{"formula": "α-cristobalite SiO2 cut along the (101) plane and hydroxylated to 4.9 Q³ Si–OH groups per nm²", "case": "etch step (*O)Si(OH)3 + HF(g) → *OH + SiF(OH)3(g) (HF breaking the last Si-O back bond; once the site has reacted with 2 H2O), 1.63 nm² slab model", "xc": "transition-state theory on rev-vdW-DF2//r2SCAN+rVV10", "remark": "r2SCAN+rVV10 missed its lab check on barriers", "log10 reaction rate (s⁻¹ per free site, from gas, 1 Torr, 250 °C)": -5.3, "log10 reaction rate (s⁻¹ per free site, from gas, 1 Torr, 600 °C)": -2.5, "log10 of the rate constant in s⁻¹ for reaction from the adsorbed state at 25 °C": -11.2, "log10 of the rate constant in s⁻¹ for reaction from the adsorbed state at 250 °C": -1.2, "log10 of the rate constant in s⁻¹ for reaction from the adsorbed state at 600 °C": 4.2}
{"formula": "dimerized Si(100)-(2×1) with one terminal Si-F bond per dimer atom", "case": "etch step (*Ge)2(*GeF)SiF + HF(g) → (*Ge)(*GeF)SiF2 + *GeH (HF breaking the Si-Ge back bond; Ge in place of three of the site's Si neighbours), 1.18 nm² slab model", "xc": "transition-state theory on HSE06-D3(BJ)//r2SCAN+rVV10", "remark": "r2SCAN+rVV10 missed its lab check on barriers", "log10 reaction rate (s⁻¹ per free site, from gas, 1 Torr, 25 °C)": -17.8, "log10 reaction rate (s⁻¹ per free site, from gas, 1 Torr, 250 °C)": -9.0, "log10 reaction rate (s⁻¹ per free site, from gas, 1 Torr, 600 °C)": -4.2, "log10 of the rate constant in s⁻¹ for reaction from the adsorbed state at 25 °C": -13.3, "log10 of the rate constant in s⁻¹ for reaction from the adsorbed state at 250 °C": -2.6, "log10 of the rate constant in s⁻¹ for reaction from the adsorbed state at 600 °C": 3.1}